Computed values

Calculations on a (0001)-oriented rhombohedral BaCu$_2$Ga surface (space group R$\bar{3}$m, no. 166) with PBE yield a surface energy per unit area of 0.7 J/m^2.

With r²SCAN+rVV10, we obtain for a (11$\bar{2}$3)-oriented hexagonal KZnP surface (space group P6$_3$/mmc, no. 194) a surface energy per unit area of 0.7 J/m^2.

With r²SCAN+rVV10, we obtain for a (110)-oriented CsCl-type ruthenium monosilicide surface a surface energy per unit area of 2.0 J/m^2.

With PBE, we obtain for a (10$\bar{1}$1)-oriented hexagonal platinum monoboride surface (space group P6$_3$/mmc, no. 194) a surface energy per unit area of 0.2 J/m^2.

With r2SCAN, we obtain for the (101) surface of PrFeSi3 (space group I4mm) a surface energy per unit area of 1.5 J/m^2.

Calculations on a (001)-oriented orthorhombic SrSnS$_3$ surface (space group Pnma, no. 62) with r²SCAN+rVV10 yield a surface energy per unit area of 0.6 J/m^2.

Calculations on the (0001) surface of BaThAu4 (space group P6/mmm) (another cut) with r²SCAN+rVV10 yield a surface energy per unit area of 0.9 J/m^2.

With PBE, we obtain for a (110)-oriented L10 NiZn surface (without spin polarization) a surface energy per unit area of 1.6 J/m^2.

Calculations on a (20$\bar{2}$1)-oriented trigonal Ta$_6$CN$_2$ surface (space group P$\bar{3}$1m, no. 162) with r2SCAN yield a surface energy per unit area of 3.1 J/m^2.

With PBE, we obtain for a (100)-oriented triclinic Cs$_4$LiSiO$_4$ surface (space group P$\bar{1}$, no. 2) a surface energy per unit area of 0.1 J/m^2.

Calculations on a (211)-oriented cubic ZrAu$_2$Hg surface (space group Fm$\bar{3}$m, no. 225) with r2SCAN yield a surface energy per unit area of 1.2 J/m^2.

Calculations on a (001)-oriented monoclinic Ca$_3$Si$_4$ surface (space group P2$_1$/m, no. 11) with r2SCAN yield a surface energy per unit area of 0.6 J/m^2.

Calculations on a (110)-oriented cubic dicobalt phosphide surface (space group Fm$\bar{3}$m, no. 225) (without spin polarization) with PBE yield a surface energy per unit area of 2.1 J/m^2.

Calculations on a (10$\bar{1}$3)-oriented trigonal lithium hydroxide surface (space group P$\bar{3}$m1, no. 164) with r²SCAN+rVV10 yield a surface energy per unit area of 0.3 J/m^2.

Calculations on the (0001) surface of Na3GaF6 (space group R3) with r2SCAN yield a surface energy per unit area of 0.5 J/m^2.

With r²SCAN+rVV10, we obtain for a (101)-oriented tetragonal rubidium niobate surface (space group P4mm, no. 99) (remark: may be polar) a surface energy per unit area of 1.5 J/m^2.

Calculations on a (100)-oriented orthorhombic potassium niobium oxide surface with r²SCAN+rVV10 yield a surface energy per unit area of 1.1 J/m^2.

With r²SCAN+rVV10, we obtain for a (10$\bar{1}$0)-oriented hexagonal LiZr$_2$Te$_3$ surface (space group P6$_3$/mmc, no. 194) a surface energy per unit area of 0.7 J/m^2.

With PBE, we obtain for the (0001) surface of RbLi3Pt6 (space group P-62m) a surface energy per unit area of 0.4 J/m^2.

With r2SCAN, we obtain for the (0001) surface of ScTi10As12 (space group P3m1) a surface energy per unit area of 0.5 J/m^2.

With r²SCAN+rVV10, we obtain for a (11$\bar{2}$0)-oriented hexagonal Ba$_3$YTe$_2$Se$_3$ surface (space group P6$_3$/mcm, no. 193) a surface energy per unit area of 0.6 J/m^2.

Calculations on a (010)-oriented triclinic RbIn$_3$Br$_4$ surface (space group P$\bar{1}$, no. 2) with r²SCAN+rVV10 yield a surface energy per unit area of 0.2 J/m^2.

Calculations on the (0001) surface of YCu2InP2 (space group P-3m1) with r2SCAN yield a surface energy per unit area of 0.2 J/m^2.

With r2SCAN, we obtain for a (0001)-oriented hexagonal RaPtSi surface (space group P$\bar{6}$m2, no. 187) a surface energy per unit area of 0.8 J/m^2.

With r²SCAN+rVV10, we obtain for a (0001)-oriented trigonal InSnAsO$_6$ surface (space group P312, no. 149) (alternative termination) (remark: may be polar) a surface energy per unit area of 2.5 J/m^2.

Calculations on a (11$\bar{2}$0)-oriented trigonal ScAl$_3$SiC$_4$ surface (space group P3m1, no. 156) with r2SCAN yield a surface energy per unit area of 2.5 J/m^2.

Calculations on a (01$\bar{1}$2)-oriented rhombohedral MoB$_2$P$_4$ surface (space group R3m, no. 160) with r2SCAN (remark: may be polar) yield a surface energy per unit area of 2.0 J/m^2.

Calculations on a (001)-oriented monoclinic Ag$_{10}$CdSb surface (space group C2/m, no. 12) with r2SCAN yield a surface energy per unit area of 0.3 J/m^2.

Calculations on the (1-10) surface of CuMo6S8 (space group P1) with r2SCAN yield a surface energy per unit area of 0.6 J/m^2.

Calculations on a (01$\bar{1}$5)-oriented rhombohedral La$_2$LuScO$_6$ surface (space group R3, no. 146) with r2SCAN yield a surface energy per unit area of 1.4 J/m^2.

With r²SCAN+rVV10, we obtain for the (10-11) surface of MgBe2N2 (space group P-3m1) a surface energy per unit area of 1.4 J/m^2.

Calculations on the (100) surface of ThNiSn (space group F-43m) (no spin) with r²SCAN+rVV10 yield a surface energy per unit area of 1.5 J/m^2.